1. perovskite BaTiO3, (110) film clamped to the lattice of SrRuO3, space group Amm2, pseudocubic axes a ≤ b, single domain at 0 K and fixed strain: DFT (LDA) (remark: the same calculation in r2SCAN+rVV10 missed its lab check; the field probably drives it into or near another form; the cell is polar, so this may be a frozen ferroelectric's response) effective dielectric constant perpendicular to the film plane over a ±1 MV/cm field range 77.3, polarisation response to a 1 MV/cm field normal to the film, in the less polarisable sense 4.81 μC cm⁻², capacitive energy density at 1 MV/cm (E ⊥ film plane, stiffer bias direction) 2.24 J/cm³
2. 8-formula-unit anatase TiO2 cell containing 2 Y_Ti and 2 Cl_O, most stable configuration found, cell and ions fully relaxed, P-1 symmetry, ideal anatase axes (a ≤ b), single-domain response at fixed strain, T = 0 K: DFT (PBEsol) (remark: the same calculation in r2SCAN+rVV10 missed its lab check; functionals give different forms of the anatase cell) effective k value along b over ±1 MV/cm 61.9, P_ind along b at 1 MV/cm 5.39 μC cm⁻², Wst (1 MV/cm, E ∥ b) 2.84 J/cm³
3. rutile TiO2 with 1 Te for Ti in 8 formula units, stress-free, space group Cm, the ideal rutile cell's axes a ≤ b, single domain at 0 K and fixed strain: DFT (PBEsol) (remark: the same calculation in r2SCAN+rVV10 missed its lab check; functionals disagree on whether it's polar; the cell is polar, so this may be a frozen ferroelectric's response; the gap is narrow, which makes responses unsure; undoped rutile TiO2 comes out much too soft) c-axis relative permittivity between −1 and +1 MV/cm 375, field-induced polarization at 1 MV/cm along c (stiffer field polarity) 30.52 μC cm⁻², U_stored (1 MV/cm, E ∥ c, stiffer polarity) 13.41 J/cm³, induced dipole moment per unit volume at 1 MV/cm along +c or −c, whichever is dielectrically softer 35.63 μC cm⁻², stored energy density W at E = 1 MV/cm (E ∥ c, softer sense) 13.48 J/cm³
4. rutile TiO2, (110) film at -1% biaxial strain, space group Imma, the ideal rutile cell's axes a ≤ b, single domain at 0 K and fixed strain: DFT (PBEsol) (remark: the same calculation in r2SCAN+rVV10 missed its lab check; seems to include a switch that may be irreversible; undoped rutile TiO2 comes out much too soft) effective dielectric constant perpendicular to the film plane over a ±1 MV/cm field range 287, induced polarization along the film normal at E = 1 MV/cm 25.30 μC cm⁻², energy stored per unit volume at a through-thickness field of 1 MV/cm 11.27 J/cm³